DFT results

DFT (r2SCAN) run on Er₂Ru₃Si₅ (Ibam, No. 72) finished: resistivity times mean free path along worst axis = 140 ×10⁻¹⁶ Ω m²
r2SCAN+rVV10 run on AgGaI₃Br (P1, No. 1) finished: field gradient Vzz (Ag) = 1.80 ×10²¹ V/m², field gradient's asymmetry (Ag) = 0.94, field gradient Vzz (Ga) = 0.69 ×10²¹ V/m², field gradient's asymmetry (Ga) = 0.08, quadrupole coupling size (Ga) = 2.87 MHz, highest NQR line (Ga) = 1.44 MHz
DFT (r2SCAN) run on CaZn₂Sn₂ (C2/m, No. 12) finished: mean Bader charge (Ca) = 1.43 e, mean Bader charge (Zn) = -0.09 e, mean Bader charge (Sn) = -0.62 e
DFT (r2SCAN) run on Ag₄ZnIn₇ (P3̄m1, No. 164) finished: absorption of a small sphere in water (400 to 700 nm) = 6.3 μm²/μm³, absorption of a small sphere in water (700 to 1350 nm) = 1.9 μm²/μm³